Q: What does r2SCAN give for a neutral missing chromium atom (v_Cr) (site 3 of 3) in Ti3Cr3CN5 in P3m1, No. 156 (48-atom cell) (remark: not the ground state)?
A: The mean outward shift of the defect site's first shell of neighbours is 0.128 Å and the largest shift of a host atom is 0.187 Å.

Task: estimate the LDA result for the (100) surface of Al5P2As3 in C2 (8.8 Å film).
Answer: ionization energy 5.00 eV

Q: What does mBEEF give for the (001) face of InTeS in Cmcm, No. 63 (14.2 Å film) (remark: doubtful: it includes the strain energy of another functional's geometry)?
A: The surface energy is 0.17 J/m2.

Q: What does r2SCAN give for the (10-10) face of Pt3Bi4Te2 in P31m, No. 157 (12.2 Å film)?
A: The mean distance to the nearest neighbour is 2.683 Å, the distance between the film's outermost nuclei is 10.85 Å and the shortest distance between two atoms is 2.621 Å.

Q: What does vdW-DF3-opt1 give for the (100) surface of Pb3O4 in Pbam (17.0 Å film) (remark: doubtful: it includes the strain energy of another functional's geometry)?
A: The surface energy is 0.42 J/m2.

Task: estimate the HSE06 result for neutral antisite indium on the antimony sublattice (In_Sb) (site 3 of 5) in In2Al4PSb5 in P1, No. 1 (24-atom cell).
Answer: calculated gap between filled and empty levels 0.000 eV

Task: estimate the HSEsol result for a nanosheet of In2S3 in Cmc21, No. 36 (1 layer) (remark: doubtful).
Answer: hole mass (harmonic mean over directions) 1.433 m_e

Q: What does TM give for neutral antisite tantalum on the niobium sublattice (Ta_Nb) (site 2 of 3) in ordered Ta0.25Nb0.75N in Amm2, No. 38 (24-atom cell)?
A: The calculated gap between filled and empty levels is 0.000 eV.

Task: estimate the HSE06 result for the (10-10) face of ScPd4Ga2Al in R-3m, No. 166 (5.1 Å film).
Answer: density of states within about 0.2 eV of the Fermi level 0.289 states/eV per atom

Q: What does PET-MAD-S 1.6 (machine-learned potential) give for Ta6PdRhPt4 in I4/mmm?
A: The bulk modulus is 230 GPa.

Q: What does GAM give for Fe5Pt4Ni in Pmmm, No. 47?
A: The calculated band gap is 0.00 eV.

Q: What does HSE12s give for neutral antisite zinc on the platinum sublattice (Zn_Pt) in PtZn3 in Pm-3m, No. 221 (32-atom cell)?
A: The density of states within about 0.4 eV of the Fermi level is 0.249 states/eV per atom.

Q: What does HISS give for the (11-20) surface of LuTeH in P-6m2 (7.7 Å film)?
A: The ionization energy is 5.69 eV.

Q: What does r²SCANh give for Sn4Ge3Si5 in Pm, No. 6?
A: The calculated widest gap near the Fermi level is 0.255 eV and the calculated gap between filled and empty levels is 0.255 eV.

Task: estimate the PET-OMat-S (machine-learned potential) result for Cu2CdGeSeTe3 in Cm.
Answer: bulk modulus 48 GPa

Task: estimate the BEEF-vdW result for a neutral missing nickel atom (v_Ni) (12-fold site) in Zr3Ni4Si2 in P31m, No. 157 (27-atom cell).
Answer: density of states within about 0.4 eV of the Fermi level 0.789 states/eV per atom

Q: What does r2SCAN give for CrCo5 in C2/m, No. 12?
A: The net moment is 1.41 μB/atom.

Q: What does PBEsol give for BaGa2O4 in P6322, No. 182?
A: The mean electronic relative permittivity is 3.499, the long-wavelength refractive index (mean over directions) is 1.871 and the birefringence (extraordinary less ordinary index) is -0.017.

Task: estimate the r2SCAN result for Ti2Al in I4/mmm, No. 139.
Answer: density of states within about 0.4 eV of the Fermi level 0.762 states/eV per atom

Q: What does r2SCAN give for an arsenic-on-silicon substitution (As_Si) (4-fold site) in Ba2MgAu4Si3 in P-4m2, No. 115 (1 in 12)?
A: The lattice constant a is 4.549 Å, the lattice constant c is 10.66 Å, the mean distance from the doped site to its 4 nearest neighbours is 2.880 Å and the change in volume per atom is 0.697 %.

Task: estimate the PBEsol result for a neutral missing gallium atom (v_Ga) in ordered Ga0.5Al0.5P0.75As0.25 in C2, No. 5 (32-atom cell).
Answer: calculated widest gap near the Fermi level 1.092 eV and calculated gap between filled and empty levels 0.000 eV

Task: estimate the WC result for Ga2PAs in P21/m.
Answer: volume 22.0 Å³/atom

Q: What does PBEsol give for the (100) surface of K2MgSnTe4 in I-42m (12.8 Å film)?
A: The ionization energy is 5.46 eV.

Q: What does HSE06 give for the (101) surface of AuAl in I4/mcm (10.5 Å film)?
A: The density of states within about 0.2 eV of the Fermi level is 0.278 states/eV per atom.

Task: estimate the vdW-DF2 result for SrPd2Zn in C2/m, No. 12.
Answer: density of states within about 0.4 eV of the Fermi level 0.335 states/eV per atom

Q: What does LDA give for the (001) face of Ti3CuGa3 in C2/m, No. 12 (13.4 Å film) (remark: doubtful: it includes the strain energy of another functional's geometry)?
A: The surface energy is 2.13 J/m2.

Task: estimate the DD-PBE0 result for an arsenic-on-oxygen substitution (As_O) (4-fold site) in Bi3InO6 in R-3, No. 148 (1 in 24) (remark: doubtful).
Answer: calculated widest gap near the Fermi level 1.441 eV

Task: estimate the PBEsol result for an aluminum-on-nickel substitution (Al_Ni) (site 3 of 3) in VPd4Ni3Ge4 in P-4m2, No. 115 (1 in 12) (remark: doubtful).
Answer: net spin moment of the cell 5.993 μB

Task: estimate the r²SCAN+D3(BJ) result for neutral antisite arsenic on the gallium sublattice (As_Ga) (site 4 of 4) in InGa4NAs4 in Cm, No. 8 (30-atom cell) (remark: doubtful: the k-mesh, or the interpolation on it, may be too coarse).
Answer: net spin moment of the cell 0.151 μB and largest spin moment on one atom 0.016 μB

Q: What does PBEsol give for a lutetium-on-scandium substitution (Lu_Sc) (14-fold site) in Sc4PtPd2Zn in R-3m, No. 166 (1 in 16)?
A: The substitution energy is 0.04 eV.

Task: estimate the vdW-DF2 result for the (11-20) face of AgCu4Al3 in P3m1, No. 156 (5.5 Å film) (remark: doubtful: it includes the strain energy of another functional's geometry).
Answer: surface energy 0.87 J/m2

Q: What does r2SCAN give for neutral antisite Re on the Se sublattice (next to 3 Mo) in Mo3 Re1 S4 Se4 in Imm2, No. 44 (relative to the pure elements, supercell of 24 atoms) (remark: doubtful: it includes the strain energy of another functional's geometry)?
A: The defect formation energy is 6.18 eV.